{"compound": "InGaZnO₄ in a low-density amorphous state at 5.24 g/cm³", "system": "10 O atoms (those within 4 Å of the defect) at an O vacancy holding one H (charge -1; as H on metal; the missing O was bonded to 1 In, 1 Ga and 1 Zn; nearest metals Zn at 1.6 Å, Ga at 2.1 Å, In at 2.7 Å, In at 3.6 Å and In at 3.7 Å)", "method": "r2SCAN", "remark": "not checked against measurements; a learned potential made the glass; metals trap two of the electrons, and in HSE06 such forms are almost never as stable as charge +1; includes a lasting rearrangement of the glass; without the cell's charged background, about 0.2 eV higher per unit of positive charge", "mean initial-state O 1s binding-energy shift (relative to the same atoms without the defect) [eV]": 0.06}